RPBE on rescaled r2SCAN geometries gives an added fluorine atom in amorphous WSi₂ (in one cell, at the most stable site, with nearby atoms Si 1.65, Si 2.71, Si 2.72 Å away, without zero-point energy) (remark: not checked against measurements; a most stable site has a host atom moved to another place, and a lower one may have been missed; a learned potential made the glass) a lowest site solution energy per atom referenced to gaseous F₂ of -2.86 eV.
RPBE on rescaled r2SCAN geometries gives an added hydrogen atom in amorphous Ru₃₇Ta₃₇N₂₆ (in one cell, at the most stable site, with nearby atoms Ta 1.88, Ta 2.00, N 2.40 Å away, without zero-point energy) (remark: not checked against measurements; a learned potential made the glass) a lowest site solution energy per atom referenced to gaseous H₂ of -0.25 eV.
PBEsol on rescaled r2SCAN geometries predicts that an added carbon atom in amorphous Ti₄₂C₁₇N₄₁ (in one cell, at the most stable site, with nearby atoms C 1.32, Ti 2.12, Ti 2.13, Ti 2.14, Ti 2.29 Å away, without zero-point energy) (remark: not checked against measurements; a most stable site has a host atom moved to another place, and a lower one may have been missed; a learned potential made the glass) has a heat of solution per atom at the most favorable site, relative to diamond of 0.90 eV.
PBEsol on rescaled r2SCAN geometries gives an added oxygen atom in amorphous Ta₃₉Al₁₄N₄₇ (mean over cells, without zero-point energy) (remark: not checked against measurements; a most stable site has a host atom moved to another place, and a lower one may have been missed; the glass itself settled at a site, which makes this unsure; a learned potential made the glass) a solution energy per atom at the most stable site relative to triplet O₂ gas of -4.47 eV.
RPBE on rescaled r2SCAN geometries gives an extra Ar atom in amorphous W2N (in one cell, at the most stable site, with nearby atoms W 2.63, N 2.65, N 2.70, N 2.70, N 2.77, N 2.80, N 2.85, W 3.04, W 3.09, W 3.26, W 3.30, W 3.32, W 3.33 Å away, without zero-point energy) (remark: not checked against measurements; a site's energy may be too low, if the glass itself settled; a most stable site has a host atom moved to another place, and a lower one may have been missed; a learned potential made the glass) a minimum solution energy per Ar atom, referenced to gaseous Ar of 4.27 eV.
PBEsol on rescaled r2SCAN geometries predicts that an added sulfur atom in amorphous TiN (in one cell, at the most stable site, with nearby atoms Ti 2.39, Ti 2.50, Ti 2.53, Ti 2.55, Ti 2.62, Ti 2.71 Å away, without zero-point energy) (remark: not checked against measurements; a site's energy may be too low, if the glass itself settled; a most stable site has a host atom moved to another place, and a lower one may have been missed; a learned potential made the glass) has a solution energy per atom at the most stable site relative to triplet S₂ gas of -3.33 eV.
PBEsol on rescaled r2SCAN geometries predicts that an added fluorine atom in amorphous Ir₄₅Ta₅₅ (mean over cells, without zero-point energy) (remark: not checked against measurements; a site's energy may be too low, if the glass itself settled; a most stable site has a host atom moved to another place, and a lower one may have been missed; the search's rougher settings may have chosen the wrong site or path; a learned potential made the glass) has a lowest site solution energy per atom referenced to gaseous F₂ of -2.66 eV.
RPBE on rescaled r2SCAN geometries predicts that an extra Cl atom in amorphous Ti37Al27C36 (in one cell, at the most stable site, with nearby atoms Al 2.30, Ti 2.41, Ti 2.57, Ti 2.71 Å away, without zero-point energy) (remark: not checked against measurements; the glass itself settled at a site, which makes this unsure; a most stable site has a host atom moved to another place, and a lower one may have been missed; a learned potential made the glass) has a lowest site solution energy per atom referenced to gaseous Cl₂ of -0.69 eV.
r²SCAN predicts that an extra Ar atom in amorphous Ti35Si22N43 (in one cell, at the most stable site, with nearby atoms N 2.68, N 2.69, Ti 2.69, N 2.74, Ti 2.97, N 3.01, Ti 3.01, Ti 3.03, N 3.04, N 3.05, Ti 3.05, Ti 3.44 Å away, without zero-point energy) (remark: not checked against measurements; a most stable site has a host atom moved to another place, and a lower one may have been missed; a learned potential made the glass) has a minimum solution energy per Ar atom, referenced to gaseous Ar of 2.93 eV.
RPBE on rescaled r2SCAN geometries predicts that an added boron atom in amorphous WSi₂ (in one cell, at the most stable site, with nearby atoms Si 1.99, Si 2.03, Si 2.04, Si 2.14, W 2.27, W 2.29 Å away, without zero-point energy) (remark: not checked against measurements; the glass itself settled at a site, which makes this unsure; a learned potential made the glass) has an E_sol per atom at the most stable site, α-rhombohedral B reference of 0.09 eV.
RPBE on rescaled r2SCAN geometries predicts that an added oxygen atom in amorphous Mo₃₆Si₁₈N₄₆ (in one cell, at the most stable site, with nearby atoms Si 1.65, Mo 2.03, Mo 2.08 Å away, without zero-point energy) (remark: not checked against measurements; a learned potential made the glass) has a solution energy per atom at the most stable site relative to triplet O₂ gas of -2.68 eV.
RPBE on rescaled r2SCAN geometries gives an added chlorine atom in amorphous Ti₄₂Si₈N₅₀ (mean over cells, without zero-point energy) (remark: not checked against measurements; a most stable site has a host atom moved to another place, and a lower one may have been missed; the glass itself settled at a site, which makes this unsure; a site's energy may be too low, if the glass itself settled; a learned potential made the glass) a lowest site solution energy per atom referenced to gaseous Cl₂ of -1.33 eV.
PBEsol on rescaled r2SCAN geometries gives an extra C atom in amorphous Ta50Si20N30 (mean over cells, without zero-point energy) (remark: not checked against measurements; a cell of the glass isn't fully settled; a most stable site has a host atom moved to another place, and a lower one may have been missed; a learned potential made the glass) a heat of solution per atom at the most favorable site, relative to diamond of -0.51 eV.
r²SCAN gives an added fluorine atom in amorphous W₄N (in one cell, at the most stable site, with nearby atoms W 2.11, W 2.12, W 2.27 Å away, without zero-point energy) (remark: not checked against measurements; a most stable site has a host atom moved to another place, and a lower one may have been missed; a learned potential made the glass) a lowest site solution energy per atom referenced to gaseous F₂ of -2.31 eV.
r²SCAN gives an added oxygen atom in amorphous Ta₃₆Si₁₄N₅₀ (in one cell, at the most stable site, with nearby atoms Ta 2.09, Ta 2.23, Ta 2.26, Ta 2.42 Å away, without zero-point energy) (remark: not checked against measurements; a cell of the glass isn't fully settled; a most stable site has a host atom moved to another place, and a lower one may have been missed; a learned potential made the glass) a solution energy per atom at the most stable site relative to triplet O₂ gas of -4.46 eV.
r²SCAN predicts that an added fluorine atom in amorphous Ti₃₅Si₂₂N₄₃ (in one cell, at the most stable site, with nearby atoms Si 1.70, Ti 2.28, Ti 2.61, Ti 2.67 Å away, without zero-point energy) (remark: not checked against measurements; a site's energy may be too low, if the glass itself settled; a most stable site has a host atom moved to another place, and a lower one may have been missed; a learned potential made the glass) has a lowest site solution energy per atom referenced to gaseous F₂ of -4.71 eV.
RPBE on rescaled r2SCAN geometries gives an added fluorine atom in amorphous Ta₄N (in one cell, at the most stable site, with nearby atoms Ta 2.04, Ta 2.35, Ta 2.40 Å away, without zero-point energy) (remark: not checked against measurements; a learned potential made the glass) a lowest site solution energy per atom referenced to gaseous F₂ of -2.85 eV.
RPBE on rescaled r2SCAN geometries predicts that an added boron atom in amorphous Ti₃₅Al₁₅N₅₀ (in one cell, at the most stable site, with nearby atoms N 1.44, N 1.46, N 1.53, Ti 2.39, Al 2.41 Å away, without zero-point energy) (remark: not checked against measurements; the glass itself settled at a site, which makes this unsure; a most stable site has a host atom moved to another place, and a lower one may have been missed; a learned potential made the glass) has an E_sol per atom at the most stable site, α-rhombohedral B reference of -0.92 eV.
r²SCAN predicts that an added argon atom in amorphous Ta₃₆Si₁₄N₅₀ (in one cell, at the most stable site, with nearby atoms N 2.69, Ta 2.72, Ta 2.75, N 2.78, N 2.88, N 2.88, Ta 3.11, Ta 3.38 Å away, without zero-point energy) (remark: not checked against measurements; a most stable site has a host atom moved to another place, and a lower one may have been missed; a learned potential made the glass) has a minimum solution energy per Ar atom, referenced to gaseous Ar of 2.10 eV.